Calculated properties

Task: estimate the DD-PBE0 on HSE06 geometries result for the N–O complex (N_{Si}–O_{i}) in Si (charge 0, spin 1/2, about C1 symmetry, nucleus: Si with 4 Si at 2.35 to 2.36 Å, 3.73 Å from the atom with the most spin).
Answer: Voronoi spin population of the atom 0.035 electrons